At the r2SCAN+rVV10 level, bulk cubic P-43m ZrO2 (remark: not checked against measurements) shows a volume per cation of 33.24 Å³ and an excess energy over the monoclinic bulk crystal (space group P21/c) of 88.4 meV per cation.
At the r2SCAN+rVV10 level, bulk α-PbO2-type (Pbcn) SnO2 (remark: not checked against measurements) shows a volume per cation of 35.39 Å³ and an energy relative to bulk rutile (P42/mnm) of 41.3 meV per cation.